{"compound": "the gas-phase ligand exchange Nb(CH3)F4 + Al(CH3)3 → Nb(CH3)2F3 + Al(CH3)2F", "method": "ωB97X-D3(BJ)", "Nb–C internuclear separation for the new bond in the first-listed product [angstrom]": 2.12, "BO_Mayer(Nb–C) of the new bond in product 1": 1.12, "q_Nb (Hirshfeld, product 1) [e]": 0.98, "Al-F distance (new bond, second product) [angstrom]": 1.67, "Mayer bond index for the Al-F bond formed in the second product": 1.06, "q_Hirshfeld(Al) in product 2 [e]": 0.65}
{"compound": "transition state of the gas-phase ligand exchange NbCp(CO)4 + AlCl3 → NbCl(CO)4 + AlCpCl2", "system": "step 1 of the 2-step singlet mechanism", "method": "ωB97X-D3(BJ)", "Nb–C separation for the bond that undergoes scission in the reaction [angstrom]": 2.45, "Mayer bond index of the Nb-C bond that the reaction cleaves": 1.20, "Al–Cl separation for the bond that undergoes scission in the reaction [angstrom]": 2.15, "Mayer bond index of the Al-Cl bond that the reaction cleaves": 0.93, "separation of the niobium and chlorine atoms between which the reaction forms a bond [angstrom]": 3.04, "MBO of the Nb–Cl bond that forms in the reaction": 0.30}